Computed values

Calculations on the Li–S complex (Li$_{Ga}$–S$_{N}$) in hexagonal GaN (charge +1, spin 1, about Cs symmetry, nucleus: Ga with 3 N at 1.91 to 1.93 Å and 1 S at 2.29 Å, 4.87 Å from the atom with the most spin) with r²SCAN on HSE06 geometries (remark: the isotropic part lacks core polarization; in a test radical the isotropic part was over 25% off the all-electron value) yield an isotropic hf interaction constant a of ⁶⁹Ga of -7.57 MHz and a b(⁶⁹Ga) (axial hf term, A∥ = a + 2b) of 1.14 MHz.
With r²SCAN+rVV10//rev-vdW-DF2, we obtain for CH$_{3}$ adsorbed on the Mo(321) surface precovered with 10.8 × 10^14 F atoms/cm² (slab cell with a surface area of 1.11 nm²) (remark: the same calculation in rev-vdW-DF2 missed its lab check on clean surfaces) an energy of adsorption (negative = exothermic) of -1.79 eV and a change in E$_{ads}$ with respect to the pristine surface (positive = less strongly bound) of 1.04 eV.
With PBEsol ΔSCF on r²SCAN+rVV10 geometries, we obtain for a Ru atom (in C9H9O3Ru; bonded to 7 C, and to Pt of the surface) of the adsorbed product of the step Ru(dmbd)(CO)3 → C9H9O3Ru* + H* (Ru(dmbd)(CO)3 dissociates at a C-H bond of one of the diene's methyls; dmbd = 2,3-dimethylbutadiene) on p(2×2)-O/Pt(111) (0.25 ML, fcc hollow) (areal coverage of 0.94 per square nanometer) (remark: not checked against measurements; the program warned about the relaxation's electronic state; the product may have lower forms; less sure for a transition metal in a compound) a core-level Ru 3d5/2 binding-energy shift (relative to Ru bonded to 7 C in gaseous Ru(dmbd)(CO)3, after adding the adsorbate-free surface's work function) of -0.96 eV.
With HSE06 on r²SCAN geometries, we obtain for an O atom (neighbours In at 2.04 Å (which has 3 O), In at 2.07 Å (6 O), In at 2.17 Å (6 O); 4.67 Å from the defect) at an O vacancy holding one H (charge 0; as H on metal; the missing O was bonded to 4 In; nearest metals In at 1.8 Å, In at 2.4 Å, In at 2.7 Å, In at 2.7 Å and Zn at 3.4 Å) in indium zinc oxide (amorphous, 5 In per 1 Zn) (remark: not checked against measurements; a learned potential made the glass; it may ionize in a larger cell; this form is never the stable one in HSE06) a Fermi contact coupling A$_{iso}$ of ¹⁷O of -33.3 MHz, a ¹⁷O hyperfine tensor eigenvalue closest to zero of -20.9 MHz, an intermediate-magnitude principal value of the ¹⁷O hyperfine tensor of -21.1 MHz and a principal ¹⁷O hyperfine coupling constant of largest magnitude of -58.1 MHz.
With r²SCAN+rVV10 on rev-vdW-DF2 geometries, we obtain for an ordered monolayer of C6H6O (R-OH → RO* + H*, R = phenyl, H* on a surface anion) on pristine AlN(10$\bar{1}$0) (1-molecule cell, 3.24 molecules/nm²) (remark: not checked against measurements) an average reaction energy per adsorbate (uncoated surface and gas as reference, negative = favourable) of -4.17 eV.
With PBEsol, we obtain for Σ3 (112)[1$\bar{1}$0] symmetric tilt grain-boundary diffusion of the substitutional Ag–vacancy pair, vacancy on Ru sites, in CsCl-type RuAl (remark: not checked against measurements; a path might leave an antisite behind) an activation energy for migration along [11$\bar{1}$] of 3.23 eV, an excess migration barrier over bulk for the easiest direction of 0.24 eV and a migration barrier in the easiest direction minus the bulk's, plus the segregation energy of -0.47 eV.
Calculations on CHC(O)CHCO adsorbed on Rh(100) with rev-vdW-DF2 yield a Bader charge on the adsorbate (net) of -0.98 e, a ΔΦ upon adsorption (1 adsorbate per 1.16 nm²) of -0.16 eV and an ω$_{max}$ of the adsorbate (harmonic) of 3071 cm-1.
Calculations on B1-phase AlN with Be occupying 8.33% and Zr occupying 8.33% of cation sites (unstressed, disorder represented by a single Al$_{40}$Be$_{4}$Zr$_{4}$N$_{48}$ quasirandom cell) with r²SCAN+rVV10 yield an effective CN of N of 5.5 and a mean bond length at N sites of 2.019 Å.